When Rh$_3$Ta$_2$Y (space group P4/mmm, No. 123) is calculated with PET-OMat-S (machine-learned potential), the elastic constant C11 is 105.1 GPa, the elastic constant C12 is 154.4 GPa, the elastic constant C13 is 115.8 GPa, the elastic constant C33 is 189.8 GPa and the elastic constant C44 is 32.54 GPa. We ran MACE-MPA-0 (machine-learned potential) on Lu$_3$O$_4$Br (space group P4/mmm, No. 123) (remark: doubtful: the cell is unstable against strain in DFT) and found that its elastic constant C11 is 206.1 GPa, its elastic constant C12 is 68.80 GPa, its elastic constant C13 is 29.71 GPa, its elastic constant C33 is 158.8 GPa and its elastic constant C44 is -28.93 GPa. We ran HISS on Fe$_2$KIO$_6$ (space group R3, No. 146) (remark: doubtful: the cell is unstable against strain in DFT) and found that its elastic constant C11 is 157.3 GPa, its elastic constant C12 is 63.00 GPa, its elastic constant C13 is 1.89 GPa, its elastic constant C33 is 57.16 GPa and its elastic constant C44 is -12.06 GPa. We ran vdW-DF on BiAuF$_4$ (space group I4$_1$/amd, No. 141) and found that its elastic constant C11 is 83.04 GPa, its elastic constant C12 is 62.76 GPa, its elastic constant C13 is 54.02 GPa, its elastic constant C33 is 110.0 GPa and its elastic constant C44 is 16.20 GPa. When MgGeN2 (space group R-3m) is calculated with vdW-DF2 (remark: doubtful: the cell is unstable against strain in DFT), the elastic constant C11 is 107.5 GPa, the elastic constant C12 is 37.86 GPa, the elastic constant C13 is 35.47 GPa, the elastic constant C33 is 280.3 GPa and the elastic constant C44 is -4.53 GPa. We ran PET-OMAD-S (machine-learned potential) on Cu$_3$HgPd$_2$ (space group P4/mmm, No. 123) and found that its elastic constant C11 is 140.4 GPa, its elastic constant C12 is 159.4 GPa, its elastic constant C13 is 136.1 GPa, its elastic constant C33 is 192.9 GPa and its elastic constant C44 is 70.67 GPa. When Sc$_3$YC$_2$ (space group R$\bar{3}$m, No. 166) is calculated with PET-MAD-S 1.6 (machine-learned potential), the elastic constant C11 is 135.3 GPa, the elastic constant C12 is 47.23 GPa, the elastic constant C13 is 11.96 GPa, the elastic constant C33 is 82.04 GPa, the elastic constant C44 is -11.62 GPa and the highest zone-centre vibration of the computed cell is 527.9 cm⁻¹. We ran PET-MAD-S 1.6+D3(BJ) (machine-learned potential) on NaCl$_2$F (space group P4/mmm, No. 123) (remark: doubtful: the cell is unstable against strain in DFT) and found that its elastic constant C11 is 68.52 GPa, its elastic constant C12 is 3.93 GPa, its elastic constant C13 is 4.32 GPa, its elastic constant C33 is 115.6 GPa and its elastic constant C44 is -5.67 GPa. We ran MACE-MPA-0 (machine-learned potential) on Au$_3$Zr$_2$ (space group P4/nmm, No. 129) and found that its elastic constant C11 is 125.0 GPa, its elastic constant C12 is 128.4 GPa, its elastic constant C13 is 110.6 GPa, its elastic constant C33 is 231.6 GPa and its elastic constant C44 is 53.89 GPa. We ran PET-OMat-S (machine-learned potential) on PdBa$_2$Ge (space group R3m, No. 160) and found that its elastic constant C11 is 39.01 GPa, its elastic constant C12 is 15.86 GPa, its elastic constant C13 is -0.14 GPa, its elastic constant C33 is -2.78 GPa and its elastic constant C44 is -0.16 GPa. When Ga$_3$Ir$_4$Ge (space group P4/mmm, No. 123) is calculated with r2SCAN (remark: doubtful: the cell is unstable against strain in DFT), the elastic constant C11 is 132.9 GPa, the elastic constant C12 is 400.0 GPa, the elastic constant C13 is 185.1 GPa, the elastic constant C33 is 356.4 GPa and the elastic constant C44 is 62.31 GPa. We ran HISS on Hg$_2$SnMgS$_4$ (space group I$\bar{4}$2m, No. 121) (remark: doubtful: the cell is unstable against strain in DFT) and found that its elastic constant C11 is 70.35 GPa, its elastic constant C12 is 55.37 GPa, its elastic constant C13 is 49.99 GPa, its elastic constant C33 is 60.44 GPa and its elastic constant C44 is -24.62 GPa. We ran HSE06 on InZnGe (space group P4/nmm, No. 129) and found that its elastic constant C11 is 49.91 GPa, its elastic constant C12 is 42.82 GPa, its elastic constant C13 is 62.36 GPa, its elastic constant C33 is 50.97 GPa and its elastic constant C44 is -21.08 GPa. We ran PET-MAD-S 1.6+D3(BJ) (machine-learned potential) on NaIF$_2$ (space group P6$_3$/mmc, No. 194) (remark: doubtful: the cell is unstable against strain in DFT) and found that its elastic constant C11 is 40.51 GPa, its elastic constant C12 is 14.39 GPa, its elastic constant C13 is 19.69 GPa, its elastic constant C33 is 73.44 GPa and its elastic constant C44 is -15.31 GPa. When ordered TiGa$_{0.5}$Al$_{0.5}$ (space group Fm$\bar{3}$m, No. 225) is calculated with HSE06 (remark: doubtful: the cell is unstable against strain in DFT), the elastic constant C11 is 93.38 GPa, the elastic constant C12 is 135.9 GPa and the elastic constant C44 is 62.68 GPa. We ran PET-MAD-S 1.6 (machine-learned potential) on Ag$_3$Zr (space group P6$_3$/mmc, No. 194) and found that its elastic constant C11 is 94.68 GPa, its elastic constant C12 is 155.4 GPa, its elastic constant C13 is 73.95 GPa, its elastic constant C33 is 178.9 GPa and its elastic constant C44 is 35.00 GPa.